Calculated properties

1. Au5CuBi4 in I4: DFT-HSE06 calculated band gap Eg 0.00 eV